Calculations on a Li interstitial defect paired with Zr on the Hf site in monoclinic hafnium oxide [No. 14] (in the q = +1 charge state) with r2SCAN meta-GGA yield a Bader effective charge of an individual Hf atom at a distance of 3.0 Å from the defect center of 2.60 e, a Bader effective charge of an individual O atom at a distance of 3.0 Å from the defect center of -1.35 e, a mean QTAIM charge q(O) of 2 atoms 3.1 Å from the centre of the defect of -1.33 e, a Bader effective charge of an individual O atom at a distance of 3.3 Å from the defect center of -1.35 e, a Bader effective charge of an individual O atom at a distance of 3.6 Å from the defect center of -1.35 e and a Bader effective charge of an individual O atom at a distance of 3.7 Å from the defect center of -1.36 e. With r2SCAN meta-GGA, we obtain for a Hf atom (bonded to 7 O at 1.97 to 2.34 Å; bonded to the added O; 2.8 Å into the monoclinic HfO2(010) from the electrode's outer plane) at interstitial O (3.8 Å into the monoclinic HfO2(010) from the electrode's outer plane) in a stack of Mo(110)/m-HfO2(010)/Mo(110) MIM structure with 5.6 added oxygen atoms per nm² (remark: one small model of the interface; includes a wider rearrangement of the stack; atoms move off their sites) a ground-state atoms-in-molecules (AIM) charge on Hf of 2.69 e and an electron accumulation on the atom upon its core ionization, counted over bands within approx. 1 eV of the Fermi level of 0.39. Calculations on a Hf atom (bonded to 6 O at 2.05 to 2.18 Å and 1 H at 2.21 Å; bonded to the added H; 2.8 Å into the monoclinic HfO2(010) from the electrode's outer plane) at H on O's site (1.8 Å into the monoclinic HfO2(010) from the electrode's outer plane) in a stack of monoclinic HfO2(010) between W(110) electrodes with 5.6 more O per nm² with r2SCAN meta-GGA (remark: one small model of the interface; includes a wider rearrangement of the stack) yield a ground-state atoms-in-molecules (AIM) charge on Hf of 2.61 e and an electron accumulation on the atom upon its core ionization, counted over bands within approx. 1 eV of the Fermi level of 0.45.